Task: estimate the rMS-RPBEl result for MnIr2Al3 in P4/mmm (-3.6% biaxial strain in the (110) plane, other dimensions held).
Answer: density of states within about 0.2 eV of the Fermi level 0.339 states/eV per atom, spin polarisation near the Fermi level -69.10 % and largest spin moment on one atom 1.530 μB